First-principles data

α-GeSe (Pnma), sheet, 1 layer / rev-vdW-DF2 / mean distance to the nearest neighbour: 2.544 Å / height between the outermost atoms: 2.586 Å / lattice constant a: 3.953 Å / lattice constant b: 4.257 Å
ε-dititanium nitride (P4_2/mnm), (100) facet, 7.4 Å thick / DFT (PBE) / mean distance to the nearest neighbour: 2.044 Å / distance between the film's outermost nuclei: 6.349 Å / shortest distance between two atoms: 1.975 Å
Co-Ir compound Co3Ir (P6_3/mmc), (0001) facet, 8.2 Å thick / DFT (PBE) / mean distance to the nearest neighbour: 2.484 Å / distance between the film's outermost nuclei: 6.170 Å / shortest distance between two atoms: 2.468 Å
lanthanum nickel sulfide (La2NiS4) (I4/mmm), (100) facet, 11.7 Å thick / DFT (PBE) / mean distance to the nearest neighbour: 2.542 Å / distance between the film's outermost nuclei: 10.00 Å / shortest distance between two atoms: 2.145 Å